{"formula": "TiBr2* + H* → TiBr* + HBr* on Si-terminated C54-TiSi2(111)", "xc": "rev-vdW-DF2", "Ti-Br bond length in the transition state (breaking bond) [Å]": 3.97, "transition-state Br–H distance for the bond being formed [Å]": 1.47, "magnitude of the TS imaginary frequency with the slab atoms held fixed [cm^-1]": 17, "net Bader charge on the adsorbate in the activated complex [e]": 0.62, "ZPE correction to the forward barrier [eV]": -0.02}